{"compound": "Nb2FePdSn2", "space_group": "I-42d", "method": "r2SCAN meta-GGA", "E_above_hull [meV atom⁻¹]": 48, "cohesive energy (E_coh) [eV atom⁻¹]": 4.92, "volumetric mass density [g/cm3]": 8.64, "E_form (SOC) [eV atom⁻¹]": -0.224}